Computed values

## *AlI₄ → *AlI₃ + *I on Al₃Ti(110) (Al-terminated)
rev-vdW-DF2 results
remark: this method puts whole depositions too far uphill; a pose with a barely broken bond is lower
ΔE_rxn (species adsorbed separately): -1.08 eV

## amorphous phase of SrTiO₃, reaction Sr-O + NH3 → Sr-NH2 + H-O of one molecule with one Sr-O bond, at one 2.5 Å bond picked as typical, with the attacked Sr bonded to 8 O, and the leaving O to 1 Ti and 4 Sr at angles of 87°, 95°, 104° and 105° to the bond
r2SCAN on r2SCAN+rVV10 geometries results
remark: the same calculation in r2SCAN+rVV10 missed its lab check on reaction energies; a learned potential made the glass; other bonds change too; the search is unsure in glasses with a metal; the attacked bond doesn't fully break
product-state energy with the free molecule plus empty glass as the zero of energy (negative = more stable): 1.33 eV

## α-cristobalite SiO₂(101) with a single-silanol density of 4.9 nm⁻², reaction O-H* + In(NMe2)3 → O-In(NMe2)2* + HNMe2 (first ligand exchange), 1.63 nm² cell
HSE06-D3(BJ)//r2SCAN+rVV10 with a ωB97M-V cluster correction results
remark: not checked against measurements; other bonds change too
reaction energy after byproduct desorption, relative to the separated reactants: -2.64 eV
reaction energy from isolated reactants to adsorbed products (before desorption): -3.60 eV
ΔE_des (gaseous product): 0.95 eV

## the reaction Ir(acac)3* + O* → Ir(CH3C(O)CHC(CH2)O)(acac)2* + OH* on Ir(100), acac: acetylacetonate
rev-vdW-DF2 results
remark: this method puts whole depositions too far uphill
ΔE_rxn (species adsorbed separately): -1.68 eV

## HF(ads) → F(ads) + H(ads) on Rh(111) with 11.9 F atoms per nm² preadsorbed, 1.01 nm² cell
rev-vdW-DF2 results
remark: not checked against measurements; an adsorbed state may be short-lived
ΔE_rxn (species adsorbed separately): 2.32 eV

## reaction Al(CH3CH(CH2)CH3)(Me-amd)* → Al(Me-amd)* + CH3CH(CH2)CH3* on Al/Cu-terminated η2-CuAl(001) (axes b < c < a), Me-amd: N,N'-dimethylacetamidinate
RPBE//rev-vdW-DF2 results
remark: this method puts whole depositions too far uphill
ΔE_rxn (species adsorbed separately): 0.73 eV

## the reaction Hf(N(CH3)2)4(NH2)* → Hf(HN(CH3)2)(N(CH3)2)3(NH)* on Hf/N-terminated HfN(100)
rev-vdW-DF2 results
remark: this method puts whole depositions too far uphill
ΔE_rxn (species adsorbed separately): 0.09 eV

## CH₃N(C)CHCNC(a) → CH₃N(C)CHC(a) + CN(a) on the cobalt (0001) surface
optB88-vdW//rev-vdW-DF2 results
remark: not checked against measurements
ΔE_rxn (species adsorbed separately): -0.43 eV

## reaction Ru(Me-amd)2(CO)2* → Ru(Me-amd)(CO)2* + Me-amd* on Al/Ru-terminated RuAl(110), Me-amd: N,N'-dimethylacetamidinate
rev-vdW-DF2 results
remark: this method puts whole depositions too far uphill
ΔE_rxn (species adsorbed separately): -0.66 eV

## formation of SiH₂I* and I* from SiH₂I₂* on the Co/Si-terminated CoSi(100) slab with CO preadsorbed at a surface density of 3.4 nm⁻², 1.17 nm² cell
RPBE//rev-vdW-DF2 results
remark: not checked against measurements; an adsorbed state may be short-lived
ΔE_rxn (species adsorbed separately): -0.59 eV

## WCl₆* dissociation to WCl₅* + Cl* over Si-precovered, Si-terminated tetragonal WSi₂(112) (14.5 adatoms/nm²), 1.24 nm² cell
optB88-vdW//rev-vdW-DF2 results
remark: this method puts whole depositions too far uphill; the layer rearranges into a lower form than its reference; an adsorbed state may be short-lived; the surface itself rearranges; the search may have missed a lower arrangement of the layer
ΔE_rxn (species adsorbed separately): -1.70 eV

## bare rutile GeO2(110), etch step *GeBr2 + HBr(g) → *GeBr2-Br + H (on 1 O) (HBr splitting its H-Br bond; once the site has reacted with 2 HBr), 1.07 nm² cell
RPBE//r2SCAN+rVV10 results
remark: not checked against measurements; other bonds change too; sensitive to the slab's thickness; the product isn't quite the equation's
product energy minus the sum of the isolated reactant energies: 0.71 eV